* Ti5GaSb2 (I4/mcm), (101) surface: DFT-r2SCAN (remark: on (101), next to Ti) r2SCAN final-state (FS) energy of H$_2$O split into neighbouring adsorbates -3.79 eV
* Hf$_2$TiN (P6$_3$/mmc), (0001) face: DFT-r2SCAN (remark: on the Hf side of (0001), next to Hf) r2SCAN final-state (FS) energy of H$_2$O split into neighbouring adsorbates -3.60 eV
* Hf$_2$Zr$_2$N$_3$ (C2/m), (001) face: DFT-r2SCAN (remark: on (001), next to Hf and Zr) r2SCAN final-state (FS) energy of H$_2$O split into neighbouring adsorbates -4.00 eV
* TbPt2In(10-12) surface (P63/mmc, No. 194): DFT-r2SCAN (remark: on (10−12), O next to Tb, H to Pt) r2SCAN final-state (FS) energy of H$_2$O split into neighbouring adsorbates -1.82 eV
* ErMnSi (Pnma), (101) surface: DFT-r2SCAN (remark: on (101), next to Er and Mn) r2SCAN final-state (FS) energy of H$_2$O split into neighbouring adsorbates -2.91 eV
* Zr$_4$Rh$_2$N (Fd-3m), (111) face: DFT-r2SCAN (remark: on the Zr3N side of (111), O next to Zr, H to N) r2SCAN final-state (FS) energy of H$_2$O split into neighbouring adsorbates -2.22 eV
* Li$_2$Mn$_4$N$_3$ (P2$_1$/c), (100) face: DFT-r2SCAN (remark: on the Li side of (100), O next to Li, H to Mn) r2SCAN final-state (FS) energy of H$_2$O split into neighbouring adsorbates -1.23 eV
* ZrVW (Imma), (121) face: DFT-r2SCAN (remark: on (121), O next to V and Zr, H to V, W and Zr) r2SCAN final-state (FS) energy of H$_2$O split into neighbouring adsorbates -3.36 eV